Simulation summary

Q: What does harmonic transition-state theory on optB88-vdW//rev-vdW-DF2 give for the dissociation of adsorbed MoCl5 into adsorbed MoCl4 and Cl on H-precovered Mo(321) (10.8 H atoms per nm²) (surface cell area 1.11 nm²) (remark: the same calculation in rev-vdW-DF2 missed its lab check on clean surfaces' barriers; the saddle has no imaginary mode on a rigid slab; the layer rearranges into a higher form than its reference, and a lower one may exist; any barrier to entering the layer is left out; may be too fast, as any rise to the separated fragments isn't counted; further bonds break past the saddle)?
A: The log10 of the reactive sticking probability at 300 °C, assuming no blocking by the layer is 0.0.

Q: What does harmonic transition-state theory on r2SCAN+rVV10//rev-vdW-DF2 give for the reaction Ru(EtCp)(dmpd)* → Ru(dmpd)* + (EtCp)* on Ru(10-15) precovered with 5.9 CO per nm² (1.69 nm² cell, dmpd: 2,4-dimethylpentadienyl) (remark: the same calculation in rev-vdW-DF2 missed its lab check on clean surfaces' barriers; any barrier to entering the layer is left out; no saddle was found on the path; may be too fast, as any rise to the separated fragments isn't counted)?
A: The log10 of the reactive sticking probability at 300 °C, assuming no blocking by the layer is 0.0.